{"formula": "LiGaGeSi4As2", "sg": "P3m1, No. 156", "xc": "r²SCAN+rVV10", "mean atomic volume [Å3/atom]": 21}
{"formula": "SiB2O5", "sg": "C2", "xc": "r²SCAN", "net magnetization [Bohr magnetons per atom]": 0.0}
{"formula": "Pb2Te7O16", "sg": "P3, No. 143", "xc": "HSE", "ΔEf [eV/atom]": -0.9}
{"formula": "BaCu2O4", "sg": "Fmmm, No. 69", "xc": "r²SCAN+rVV10", "shear modulus G [GPa]": 30, "Young modulus [GPa]": 79}
{"formula": "Sn3TeS5", "sg": "I212121, No. 24", "xc": "r²SCAN+rVV10", "crystallographic density Dx [g cm⁻³]": 4.03, "signed distance to the hull of all other phases (positive above) [meV per atom]": 111, "E_coh [eV/atom]": 3.50}
{"formula": "mercury indium selenide", "sg": "I-42m, No. 121", "xc": "r²SCAN", "crystallographic density Dx [g cm⁻³]": 6.08, "signed distance to the hull of all other phases (positive above) [meV per atom]": -27, "E_coh [eV/atom]": 2.79, "observed": "HgIn2Se4 (defect chalcopyrite, I-4): density 6.3 g/cm³"}
{"formula": "Na4Li2Lu4O9", "sg": "P21/m", "xc": "HSE", "mean atomic volume [Å3/atom]": 13}
{"formula": "NaZnP", "sg": "P4/nmm, No. 129", "xc": "r²SCAN", "compression modulus [GPa]": 49}
{"formula": "K7WMo7O24", "sg": "R3m, No. 160", "xc": "r²SCAN", "transparency bandwidth above the lowest plasmon energy [eV]": 1.15, "width of the spectral range with hyperbolic behavior [eV]": 0.00, "C*": 69, "lightness index L*": 42, "CIELAB a*": 68, "b* color value (+ yellow, − blue)": 10}
{"formula": "MoNOF7", "sg": "Cm, No. 8", "xc": "r²SCAN+rVV10", "crystallographic density Dx [g cm⁻³]": 2.97, "signed distance to the hull of all other phases (positive above) [meV per atom]": 42, "E_coh [eV/atom]": 4.01}
{"formula": "Nb2Se9", "sg": "P-1", "xc": "r²SCAN+rVV10", "shear modulus G [GPa]": 12, "Young modulus [GPa]": 30}
{"formula": "RbSc2F7", "sg": "Cmmm", "xc": "r²SCAN", "shear modulus G [GPa]": 43, "Young modulus [GPa]": 110}